Calculations on gaseous SbCl5 (name: antimony pentachloride) with binary-encounter-Bethe (BEB) theory on G0W0 levels//ωB97X-D3(BJ) (remark: not checked against measurements) yield a total electron-impact ionization cross section at 12 eV of 0.0641 Å², a total electron-impact ionization cross section at 15 eV of 2.48 Å², a total electron-impact ionization cross section at 20 eV of 7.63 Å², a total electron-impact ionization cross section at 30 eV of 14.4 Å², a total electron-impact ionization cross section at 50 eV of 19.7 Å² and a total electron-impact ionization cross section at 70 eV of 20.4 Å².
Calculations on gaseous SnCl(OMe) (name: chloro(methoxo)tin) with binary-encounter-Bethe (BEB) theory on G0W0 levels//ωB97X-D3(BJ) (remark: not checked against measurements) yield a total electron-impact ionization cross section at 12 eV of 0.609 Å², a total electron-impact ionization cross section at 15 eV of 2.30 Å², a total electron-impact ionization cross section at 20 eV of 5.29 Å², a total electron-impact ionization cross section at 30 eV of 9.18 Å², a total electron-impact ionization cross section at 50 eV of 12.1 Å² and a total electron-impact ionization cross section at 70 eV of 12.5 Å².
With binary-encounter-Bethe (BEB) theory on G0W0 levels//ωB97X-D3(BJ), we obtain for gaseous CF3CH2 (name: 2,2,2-trifluoroethyl radical) (remark: not checked against measurements) a total electron-impact ionization cross section at 12 eV of 0.0580 Å², a total electron-impact ionization cross section at 15 eV of 0.215 Å², a total electron-impact ionization cross section at 20 eV of 1.14 Å², a total electron-impact ionization cross section at 30 eV of 3.43 Å², a total electron-impact ionization cross section at 50 eV of 5.97 Å² and a total electron-impact ionization cross section at 70 eV of 7.01 Å².
Calculations on gaseous GaMe2(NCO) (name: (isocyanato)dimethylgallium) with binary-encounter-Bethe (BEB) theory on G0W0 levels//ωB97X-D3(BJ) (remark: not checked against measurements) yield a total electron-impact ionization cross section at 12 eV of 0.347 Å², a total electron-impact ionization cross section at 15 eV of 1.40 Å², a total electron-impact ionization cross section at 20 eV of 4.42 Å², a total electron-impact ionization cross section at 30 eV of 8.84 Å², a total electron-impact ionization cross section at 50 eV of 12.8 Å² and a total electron-impact ionization cross section at 70 eV of 13.8 Å².
Calculations on gaseous C2F5CH=CH2 (name: 3,3,4,4,4-pentafluoro-1-butene) with binary-encounter-Bethe (BEB) theory on G0W0 levels//ωB97X-D3(BJ) (remark: not checked against measurements) yield a total electron-impact ionization cross section at 12 eV of 0.0536 Å², a total electron-impact ionization cross section at 15 eV of 0.436 Å², a total electron-impact ionization cross section at 20 eV of 2.14 Å², a total electron-impact ionization cross section at 30 eV of 6.19 Å², a total electron-impact ionization cross section at 50 eV of 10.7 Å² and a total electron-impact ionization cross section at 70 eV of 12.5 Å².
Calculations on gaseous ZnCl2(py) (name: dichloro(pyridine)zinc) with binary-encounter-Bethe (BEB) theory on G0W0 levels//ωB97X-D3(BJ) (remark: not checked against measurements) yield a total electron-impact ionization cross section at 12 eV of 0.783 Å², a total electron-impact ionization cross section at 15 eV of 3.37 Å², a total electron-impact ionization cross section at 20 eV of 7.86 Å², a total electron-impact ionization cross section at 30 eV of 14.6 Å², a total electron-impact ionization cross section at 50 eV of 20.4 Å² and a total electron-impact ionization cross section at 70 eV of 21.8 Å².
With binary-encounter-Bethe (BEB) theory on G0W0 levels//ωB97X-D3(BJ), we obtain for gaseous GeCl2(NH2)2 (name: diaminodichlorogermane) (remark: not checked against measurements) a total electron-impact ionization cross section at 12 eV of 0.283 Å², a total electron-impact ionization cross section at 15 eV of 2.15 Å², a total electron-impact ionization cross section at 20 eV of 5.67 Å², a total electron-impact ionization cross section at 30 eV of 10.6 Å², a total electron-impact ionization cross section at 50 eV of 14.6 Å² and a total electron-impact ionization cross section at 70 eV of 15.3 Å².
With binary-encounter-Bethe (BEB) theory on Hartree-Fock orbitals with an ωB97M-V threshold, we obtain for gaseous PtO3 (name: platinum trioxide) (remark: not checked against measurements; its ionization threshold is unsure) a total electron-impact ionization cross section at 12 eV of 0.0998 Å² and a total electron-impact ionization cross section at 15 eV of 0.465 Å².
Calculations on gaseous BeI2 (name: beryllium diiodide) with binary-encounter-Bethe (BEB) theory on G0W0 levels//ωB97X-D3(BJ) (remark: not checked against measurements) yield a total electron-impact ionization cross section at 12 eV of 1.13 Å², a total electron-impact ionization cross section at 15 eV of 3.79 Å², a total electron-impact ionization cross section at 20 eV of 7.15 Å², a total electron-impact ionization cross section at 30 eV of 10.8 Å², a total electron-impact ionization cross section at 50 eV of 12.6 Å² and a total electron-impact ionization cross section at 70 eV of 12.3 Å².
Calculations on gaseous Nb(iPr)Cl4 (name: tetrachloro(isopropyl)niobium) with binary-encounter-Bethe (BEB) theory on G0W0 levels//ωB97X-D3(BJ) (remark: not checked against measurements) yield a total electron-impact ionization cross section at 12 eV of 0.536 Å², a total electron-impact ionization cross section at 15 eV of 3.81 Å², a total electron-impact ionization cross section at 20 eV of 10.5 Å², a total electron-impact ionization cross section at 30 eV of 19.4 Å², a total electron-impact ionization cross section at 50 eV of 26.1 Å² and a total electron-impact ionization cross section at 70 eV of 27.3 Å².
Calculations on gaseous NbCl4(NCO) (name: tetrachloro(isocyanato)niobium) with binary-encounter-Bethe (BEB) theory on G0W0 levels//ωB97X-D3(BJ) (remark: not checked against measurements) yield a total electron-impact ionization cross section at 12 eV of 0.226 Å², a total electron-impact ionization cross section at 15 eV of 2.60 Å², a total electron-impact ionization cross section at 20 eV of 7.84 Å², a total electron-impact ionization cross section at 30 eV of 15.0 Å², a total electron-impact ionization cross section at 50 eV of 20.9 Å² and a total electron-impact ionization cross section at 70 eV of 22.1 Å².
With binary-encounter-Bethe (BEB) theory on G0W0 levels//ωB97X-D3(BJ), we obtain for gaseous GeS (name: germanium monosulfide) (remark: not checked against measurements) a total electron-impact ionization cross section at 12 eV of 0.958 Å², a total electron-impact ionization cross section at 15 eV of 2.46 Å², a total electron-impact ionization cross section at 20 eV of 4.54 Å², a total electron-impact ionization cross section at 30 eV of 6.85 Å², a total electron-impact ionization cross section at 50 eV of 7.99 Å² and a total electron-impact ionization cross section at 70 eV of 7.80 Å².